When the (001) surface of Cr-Rh-Pt compound Cr2Rh3Pt4 (No. 12) (15.3-Å-thick slab) is calculated with LDA (remark: not the ground state), the density of states N(E) averaged over approximately E_F ± 0.2 eV is 1.531 states/eV per atom, the spin polarization around the Fermi energy is 20.60 % and the largest on-site spin moment is 2.458 μ_B.
We ran optB88-vdW on the (10-10) surface of Sc-Ru-Pd-In compound Sc3Ru2PdIn3 (No. 189) (19.8-Å-thick slab) and found that its density of states N(E) averaged over approximately E_F ± 0.2 eV is 0.738 states/eV per atom.
When Hf5Zn (Cmmm) is calculated with HISS, the density of states N(E) averaged over approximately E_F ± 0.2 eV is 0.638 states/eV per atom.
We ran r2SCAN on a slab cut parallel to the (0001) plane of Mg-Sc-Pd compound Mg2Sc3Pd4 (slab thickness of about 9 Å, indexed in the ordered cell, Sc atoms nearest the surface replaced with Hf) and found that its density of states N(E) averaged over approximately E_F ± 0.2 eV is 0.785 states/eV per atom.
We ran r2SCAN on the (010) surface of La2PtSi2 (C2/m) (8.6 Å film) and found that its density of states N(E) averaged over approximately E_F ± 0.2 eV is 0.641 states/eV per atom.
We ran HSE06 on the (110) surface of Sr4ZnIn3 (P4/mmm) (13.9 Å film) and found that its density of states N(E) averaged over approximately E_F ± 0.2 eV is 0.626 states/eV per atom.
When the (11-20) surface of lanthanum zinc silicide LaZnSi (No. 194) (4.2-Å-thick slab) is calculated with r2SCAN, the density of states N(E) averaged over approximately E_F ± 0.2 eV is 0.980 states/eV per atom.
When the (110) surface of iron cobalt gallium silicide FeCoGaSi (No. 216) (5.9-Å-thick slab) is calculated with LDA, the density of states N(E) averaged over approximately E_F ± 0.2 eV is 0.985 states/eV per atom.
We ran HSE06 on the (001) surface of Ca6Pt5Au (Immm) (22.0 Å film) and found that its density of states N(E) averaged over approximately E_F ± 0.2 eV is 0.164 states/eV per atom.
We ran N12 on the Mg-Pd-Sn compound Mg2PdSn2 (No. 141) and found that its density of states N(E) averaged over approximately E_F ± 0.2 eV is 0.278 states/eV per atom.
When the chromium carbide Cr2C (No. 166) is calculated with HSE06, the density of states N(E) averaged over approximately E_F ± 0.2 eV is 0.543 states/eV per atom and the avg. Fermi velocity v_F is 4.236 10⁵ m/s.
We ran HSEsol on the (001) surface of Rh-Co-Ni-Al compound RhCo3Ni2Al6 (No. 12) (18.3-Å-thick slab) and found that its density of states N(E) averaged over approximately E_F ± 0.2 eV is 0.215 states/eV per atom, its spin polarization around the Fermi energy is 19.16 % and its largest on-site spin moment is 1.580 μ_B.
When the (100) surface of zirconium platinum silicide Zr2PtSi2 (No. 71) (7.6-Å-thick slab) is calculated with r2SCAN+SOC, the density of states N(E) averaged over approximately E_F ± 0.2 eV is 0.685 states/eV per atom.
We ran r2SCAN+D3(BJ) on the (110) surface of Sc3CP (Cmcm) (13.3 Å film) and found that its density of states N(E) averaged over approximately E_F ± 0.2 eV is 0.769 states/eV per atom.
When a (001) film of Y2GeSb (about 8 Å thick (on the ordered crystal's own axes)) is calculated with PBEsol, the density of states N(E) averaged over approximately E_F ± 0.2 eV is 0.554 states/eV per atom.
We ran PBEsol on a slab cut parallel to the (100) plane of yttrium gold silicide Y2AuSi2 (slab thickness of about 10 Å, indexed in the ordered cell, Y atoms nearest the surface replaced with La) and found that its density of states N(E) averaged over approximately E_F ± 0.2 eV is 0.592 states/eV per atom.
When the (110) surface of Sb1 Sc1 Se1 (No. 129) (13.4-Å-thick slab) is calculated with r2SCAN+rVV10 (remark: doubtful), the density of states N(E) averaged over approximately E_F ± 0.2 eV is 0.473 states/eV per atom.
When the ruthenium iridium silicide RuIr2Si2 (No. 164) is calculated with HSE06, the density of states N(E) averaged over approximately E_F ± 0.2 eV is 0.353 states/eV per atom.
We ran vdW-DF-cx on a slab cut parallel to the (11-20) plane of strontium lanthanum telluride Sr2LaTe3 (~9 Å thick ({110} of the parent cubic lattice), outermost Sr replaced by Ba) and found that its density of states N(E) averaged over approximately E_F ± 0.2 eV is 0.323 states/eV per atom.
When the La-Ag-Pb compound LaAgPb (No. 186) is calculated with SOGGA, the density of states N(E) averaged over approximately E_F ± 0.2 eV is 0.201 states/eV per atom.
We ran LDA on the (10-10) surface of Sc-Pd-Ag-Ga compound ScPd2AgGa2 (No. 164) (7.6-Å-thick slab) and found that its density of states N(E) averaged over approximately E_F ± 0.2 eV is 0.612 states/eV per atom.
We ran PBEsol on the (100) surface of Ag-Cu compound AgCu (No. 129) (8.5-Å-thick slab) and found that its density of states N(E) averaged over approximately E_F ± 0.2 eV is 0.309 states/eV per atom.
We ran r2SCAN+SOC on the (11-20) surface of zirconium aluminum carbide Zr2AlC (No. 166) (4.9-Å-thick slab) and found that its density of states N(E) averaged over approximately E_F ± 0.2 eV is 0.719 states/eV per atom.
When the (100) surface of Pd-In compound Pd7In (No. 139) (3.9-Å-thick slab) is calculated with HSE06, the density of states N(E) averaged over approximately E_F ± 0.2 eV is 0.627 states/eV per atom.